Simulation summary

Within rev-vdW-DF2, SiH2OH(ads) → SiHOH(ads) + H(ads) on the Ru(0001) surface (remark: this method missed its lab check; a bond is so stretched that an adsorbate may be little more than its pieces) is found to have an E_TS − E_IS, with the adsorbed reactant as initial state of 0.00 eV.
the ring-opening step cyclo[C(CH3)(O)CHCHCHCH]* -> CH3C(O)CHCHCHCH* on the Ir(111) surface was studied in r2SCAN+rVV10//rev-vdW-DF2 (remark: the same calculation in rev-vdW-DF2 missed its lab check), where its E_TS − E_IS, with the adsorbed reactant as initial state equals 0.77 eV.
the reaction Al(C2H5)3* → Al(C2H5)2* + C2H5* on Al-terminated θ-CuAl2(001) precovered with 1.1 dmap per nm² (1.83 nm² cell, dmap: 1-dimethylamino-2-propoxide) was studied in r2SCAN+rVV10//rev-vdW-DF2 (remark: the same calculation in rev-vdW-DF2 missed its lab check on clean surfaces' barriers; it may split as it lands; the saddle has no imaginary mode on a rigid slab; the saddle is mainly another motion than the bond's breaking), where its E_TS − E_IS, with the adsorbed reactant as initial state equals 0.17 eV.
Within r2SCAN+rVV10//rev-vdW-DF2, the MoSi2(110) surface step NH3(a) → NH2(a) + H(a) (tetragonal phase, Mo/Si-terminated) (remark: the same calculation in rev-vdW-DF2 missed its lab check) is found to have an E_TS − E_IS, with the adsorbed reactant as initial state of 1.70 eV and a saddle-point energy with respect to the gaseous reactant of 0.44 eV.
Within r2SCAN+rVV10//rev-vdW-DF2, CH3N(ads) → CH3(ads) + N(ads) on CoSi(100) with mixed Co/Si termination (remark: the same calculation in rev-vdW-DF2 missed its lab check; the slab's lower magnetic state isn't used) is found to have an E_TS − E_IS, with the adsorbed reactant as initial state of 1.57 eV.
Within rev-vdW-DF2, the reaction Ru(acac)2* → Ru(acac)* + acac* on Ru/Si-terminated CsCl-type RuSi(110) (acac: acetylacetonate) (remark: this method missed its lab check; the surface itself rearranges; DFT didn't follow the whole path) is found to have an E_TS − E_IS, with the adsorbed reactant as initial state of 0.99 eV.
the reaction Co(CH3)Cl* → CoCl* + CH3* on Al/Co-terminated CoAl(110) was studied in RPBE//rev-vdW-DF2 (remark: the top lies below the separated reactants or products), where its E_TS − E_IS, with the adsorbed reactant as initial state equals -0.16 eV.
Within rev-vdW-DF2, the reaction Rh(C2H4)2(Cp)* → Rh(C2H4)2* + (Cp)* on Al/Rh-terminated RhAl(110) (remark: this method missed its lab check; the saddle is mainly another motion than the bond's breaking) is found to have an E_TS − E_IS, with the adsorbed reactant as initial state of 1.08 eV and a saddle-point energy with respect to the gaseous reactant of 0.30 eV.